First-principles data

* strontium(111) bonded to N-terminated ditantalum nitride ($\bar{1}$2$\bar{1}$1): r2SCAN+rVV10 interfacial work of separation 1.73 J/m2, contact angle 0 degrees, interface distance d$_{int}$ 1.72 Å
* barium fluoride (111) on a PbTi$_{3}$O$_{7}$(001) substrate: r2SCAN+rVV10 with HSE06 band edges band offset VBM(film) − VBM(substrate) -2.51 eV, band offset CBM(film) − CBM(substrate) 3.04 eV